DFT results

We ran DD-r2SCAN on the H–vacancy complex (Hᵢ–V_In) in zinc-blende InP (F4̄3m) (in its lowest form at each charge) and found that its relaxation volume at charge -1, Fermi level at the top of the valence band is -8.5 Å³, its charge-state -1 relaxation volume, Fermi level pinned to the conduction band edge is -22.5 Å³, its biaxial strain coefficient of the defect formation energy ((001) plane, tensile positive), lowest value over all orientations, charge state -1, Fermi energy at the valence-band edge is 16 meV/%, its (dE_f/dε_∥)_max over orientations, (001) biaxial strain, tension positive, q = -1, EF = E_VBM is 43 meV/%, its strain sensitivity of the defect formation energy under [110] uniaxial tensile stress, signed minimum over orientations (q = -1, Fermi level at VBM) is -5 meV/% and its maximum strain derivative of the defect formation energy over orientations, uniaxial tension along [110], charge state -1, Fermi level at the VBM is 29 meV/%.

When an Ag interstitial (Agᵢ) in β-Ga₂O₃ (C2/m) (in the lowest form on its migration path) is calculated with r²SCAN (remark: not checked against measurements), the relaxation volume at charge +1, Fermi level at the top of the valence band is 17.2 Å³ and the charge-state +1 relaxation volume, Fermi level pinned to the conduction band edge is 24.4 Å³.

We ran HSE06 on the vacancy–Ga complex (V_O–Ga_Sn) in tetragonal rutile O₂Sn (in its lowest form at each charge) (remark: not checked against measurements) and found that its relaxation volume at charge +2, Fermi level at the top of the valence band is -1.8 Å³ and its charge-state +2 relaxation volume, Fermi level pinned to the conduction band edge is 15.9 Å³.

When As on N's site next to As on N's site in wurtzite GaN (P63mc) (in its lowest form at each charge) is calculated with DD-r2SCAN (remark: not checked against measurements), the V_rel (q = 0) is 34.0 Å³, the slope of the defect formation energy versus biaxial strain in the (001) plane (tensile positive) for charge state 0 is -642 meV/%, the dE_f/dε for uniaxial stress ∥ [100] (ε > 0 in tension, q = 0, min. over orientations) is -220 meV/% and the strain sensitivity of the defect formation energy under [100] uniaxial tensile stress, signed maximum over orientations (q = 0) is -209 meV/%.

When a H interstitial (Hᵢ) in rhombohedral AlLaO₃ (in its lowest form at each charge) is calculated with HSE06 (remark: rough, as the host's stress is far from linear; not checked against measurements), the relaxation volume at charge -1, Fermi level at the top of the valence band is 6.3 Å³, the charge-state -1 relaxation volume, Fermi level pinned to the conduction band edge is 7.8 Å³, the formation energy shift per percent of tensile biaxial (001) strain, q = -1, at EF = EV is -44 meV/%, the strain sensitivity of the defect formation energy under [100] uniaxial tensile stress, signed minimum over orientations (q = -1, Fermi level at VBM) is -158 meV/% and the maximum strain derivative of the defect formation energy over orientations, uniaxial tension along [100], charge state -1, Fermi level at the VBM is 75 meV/%.

When Cu on Sc's site at the antiphase boundary on (111) in Al₃Sc (Pm3̄m) (with a shift of 1/2[1-10]) is calculated with r2SCAN (VASP), the defect relaxation volume away from the fault, in the bulk-like region is -4.7 Å³.

When the vacancy–vacancy complex (V_O–V_O) in m-HfO₂ (in its lowest form at each charge) is calculated with r²SCAN (remark: the pair may not be bound; not checked against measurements), the relaxation volume at charge +2, Fermi level at the top of the valence band is -1.4 Å³, the charge-state +2 relaxation volume, Fermi level pinned to the conduction band edge is 0.3 Å³, the formation energy shift per percent of tensile biaxial (001) strain, q = +2, at EF = EV is 20 meV/% and the strain derivative of the defect formation energy under uniaxial tension along [100], charge state +2, Fermi level at the VBM is 42 meV/%.

We ran r²SCAN on Si on Y's site in YSi (Cmcm) (lowest such form found) and found that its relaxation volume V_rel calculated with a supercell of 96 lattice sites is -1.4 Å³ and its Bader net charge of the silicon atom in the antisite defect is -0.69 e.

When Ti substituting for Hf (Ti_Hf) in hafnon (HfO₄Si) (in its lowest form at each charge) is calculated with DD-r2SCAN (remark: not checked against measurements), the V_rel (q = 0) is -6.9 Å³, the slope of the defect formation energy versus biaxial strain in the (001) plane (tensile positive) for charge state 0 is 165 meV/% and the dE_f/dε (uniaxial stress ∥ [100], tensile ε > 0, q = 0) is 78 meV/%.

When Mn on a lattice site (Mn_Si) in c-Si (in its lowest form at each charge) is calculated with r²SCAN, the relaxation volume at charge -1, Fermi level at the top of the valence band is 3.6 Å³, the charge-state -1 relaxation volume, Fermi level pinned to the conduction band edge is 6.4 Å³, the biaxial strain coefficient of the defect formation energy ((001) plane, tensile positive), lowest value over all orientations, charge state -1, Fermi energy at the valence-band edge is -109 meV/%, the (dE_f/dε_∥)_max over orientations, (001) biaxial strain, tension positive, q = -1, EF = E_VBM is 13 meV/%, the strain sensitivity of the defect formation energy under [110] uniaxial tensile stress, signed minimum over orientations (q = -1, Fermi level at VBM) is -51 meV/% and the maximum strain derivative of the defect formation energy over orientations, uniaxial tension along [110], charge state -1, Fermi level at the VBM is 6 meV/%.

We ran r²SCAN on a H interstitial (Hᵢ) in C (Fd3̄m) (in its lowest form at each charge) and found that its relaxation volume at charge -1, Fermi level at the top of the valence band is 5.5 Å³, its charge-state -1 relaxation volume, Fermi level pinned to the conduction band edge is 4.6 Å³, its formation energy shift per percent of tensile biaxial (001) strain, q = -1, at EF = EV is -274 meV/%, its strain sensitivity of the defect formation energy under [110] uniaxial tensile stress, signed minimum over orientations (q = -1, Fermi level at VBM) is -268 meV/% and its maximum strain derivative of the defect formation energy over orientations, uniaxial tension along [110], charge state -1, Fermi level at the VBM is -3 meV/%.

When the P–Ga complex (P_Ge–Ga_Si) in zinc-blende Si₀.₅Ge₀.₅ (F4̄3m) (an ordered alloy, in its lowest form at each charge) is calculated with DD-r2SCAN (remark: not checked against measurements), the V_rel (q = 0) is -2.5 Å³, the slope of the defect formation energy versus biaxial strain in the (001) plane (tensile positive) for charge state 0 is 18 meV/%, the dE_f/dε for uniaxial stress ∥ [110] (ε > 0 in tension, q = 0, min. over orientations) is 8 meV/% and the strain sensitivity of the defect formation energy under [110] uniaxial tensile stress, signed maximum over orientations (q = 0) is 9 meV/%.

We ran r²SCAN on Y substituting for Al (Y_Al) in alpha-Al₂O₃ (in its lowest form at each charge) (remark: not checked against measurements) and found that its V_rel (q = 0) is 13.2 Å³, its slope of the defect formation energy versus biaxial strain in the (001) plane (tensile positive) for charge state 0 is -435 meV/% and its dE_f/dε (uniaxial stress ∥ [100], tensile ε > 0, q = 0) is -153 meV/%.

We ran DD-r2SCAN on the H–As complex (Hᵢ–As_Si) in 4H-CSi (in its lowest form at each charge) (remark: the pair may not be bound; not checked against measurements) and found that its relaxation volume at charge +2, Fermi level at the top of the valence band is 4.2 Å³, its charge-state +2 relaxation volume, Fermi level pinned to the conduction band edge is 5.1 Å³, its formation energy shift per percent of tensile biaxial (001) strain, q = +2, at EF = EV is -170 meV/%, its strain sensitivity of the defect formation energy under [100] uniaxial tensile stress, signed minimum over orientations (q = +2, Fermi level at VBM) is -105 meV/% and its maximum strain derivative of the defect formation energy over orientations, uniaxial tension along [100], charge state +2, Fermi level at the VBM is -45 meV/%.

We ran DD-r2SCAN on Zn substituting for Hf (Zn_Hf) in ordered Hf₀.₅Zr₀.₅O₂ (Pc) (an ordered alloy, in its lowest form at each charge) (remark: a doubtful state; not checked against measurements) and found that its V_rel (q = 0) is 4.0 Å³, its slope of the defect formation energy versus biaxial strain in the (001) plane (tensile positive) for charge state 0 is -4 meV/% and its dE_f/dε (uniaxial stress ∥ [100], tensile ε > 0, q = 0) is 36 meV/%.

When a C interstitial (Cᵢ) in SiTi (Pnma) (another low site, C next to 4 Ti and 2 Si, 1.78 Å from the nearest ideal Ti site) is calculated with r²SCAN (remark: rough, from a coarse k-mesh), the V_rel is 5.7 Å³.